formula & symmetry & method & reflectance (450 nm) [%] & reflectance (550 nm) [%] & reflectance (633 nm) [%] & reflectance (650 nm) [%] \\
\hline
Sc$_{5}$Mg$_{2}$Cu$_{2}$Ag & P4/mbm, No. 127 & r2SCAN & 48 & 52 & 54 & 54 \\
C14 ScOs$_{2}$ & - & r2SCAN & 57 & 61 & 64 & 63 \\
Sr$_{2}$Pt$_{4}$Ga$_{3}$As & P-4m2, No. 115 & r2SCAN & 50 & 62 & 67 & 68 \\
L12 NiPd$_{3}$ & - & r2SCAN & 63 & 71 & 75 & 75 \\
LuPt & Pnma, No. 62 & r2SCAN & 48 & 44 & 49 & 50 \\
LaY$_{2}$Ga$_{4}$ & Immm, No. 71 & r2SCAN & 41 & 41 & 50 & 51 \\
In$_{5}$Al & P4/mmm, No. 123 & r2SCAN & 92 & 92 & 92 & 92 \\
Co$_{2}$PdPt$_{3}$ & P4/mmm, No. 123 & r2SCAN & 65 & 69 & 70 & 71 \\
Dy$_{2}$CoGa$_{8}$ & P4/mmm, No. 123 & r2SCAN & 62 & 62 & 64 & 64 \\
CeIrAlH$_{2}$ & P6$_{3}$/mmc, No. 194 & r2SCAN & 26 & 39 & 46 & 46 \\
NbRh$_{6}$Ga$_{5}$ & Immm, No. 71 & r2SCAN & 51 & 53 & 50 & 50 \\
ScAgZn4 & F-43m & r2SCAN & 42 & 62 & 73 & 72 \\